| Formula | System | Functional | Remark | net charge on the attacked B by Bader partitioning [e] | Partial charge (Bader) on the leaving N [e] |
|---|---|---|---|---|---|
| amorphous SiBCN with 8% H (modelled as Si28B24N54C8H10) | reaction B-N + NH3 → B-NH2 + H-N of one molecule with one B-N bond, at one 1.51 Å bond picked for a low product, with the attacked B bonded to 3 N, and the leaving N to 1 B and 2 Si at angles of 96° and 105° to the bond, before the molecule comes | r2SCAN+rVV10 | the glass is a bond-switching model | 2.26 | -2.31 |